compound & symmetry & functional & result \\
\hline
Fe2CoIr6 & P-31m & WC & density of states within about 0.2 eV of the Fermi level 1.041 states/eV per atom; spin polarisation near the Fermi level -10.07 %; largest spin moment on one atom 2.428 μB \\
Ba2SrCaO8 & Immm, orthorhombic & DFT (PBEsol) & mean electronic relative permittivity 3.579; long-wavelength refractive index (mean over directions) 1.892 \\